Calculations on IrRhS3 (R-3, No. 148) (temperature: 300) with Boltzmann equation in PET-MAD, on a structure that the potential relaxed and DFT didn't yield a mean lattice thermal conductivity at 300 K by the Boltzmann equation in a learned potential of 19.01 W/(m K), a lattice thermal conductivity in its best direction at 300 K by the Boltzmann equation in a learned potential of 20.00 W/(m K), a lattice thermal conductivity in its worst direction at 300 K by the Boltzmann equation in a learned potential of 17.02 W/(m K), a ratio of the best direction's lattice thermal conductivity to the worst's at 300 K by the Boltzmann equation in a learned potential of 1.18, a mean lattice thermal conductivity with one isotope of each element at 300 K by the Boltzmann equation in a learned potential of 19.17 W/(m K) and a mean width of the phonons, as a share of their frequency, at 300 K by the Boltzmann equation in a learned potential of 0.45 %.
Calculations on the (11-20) face of BPH4 (P3_1, No. 144) with r2SCAN+rVV10 yield a surface energy of 0.09 J/m2.